{"formula": "titanium monosilicide (TiSi)", "sg": "Pnma", "case": "C_i", "xc": "DFT-r2SCAN", "remark": "not checked against measurements", "relative formation energy of C (most stable site = 0) under extreme Si-rich conditions, at which a native defect forms at no energy cost [eV]": 0.14}
{"formula": "Cu3Al", "sg": "Pmmn", "case": "interstitial C next to a vacancy of Cu, vacancy on the 4e Cu site, with the a axis shorter than b", "xc": "DFT-PBEsol", "remark": "not checked against measurements; a lower pair with a displaced host atom isn't counted", "relative formation energy of C (most stable site = 0) under extreme Cu-rich conditions, at which a native defect forms at no energy cost [eV]": 1.02, "relative formation energy of C (most stable site = 0) under extreme Al-rich conditions, at which a native defect forms at no energy cost [eV]": 0.83, "formation energy relative to the most stable C site, at the midpoint of the chemical potential range [eV]": 0.93}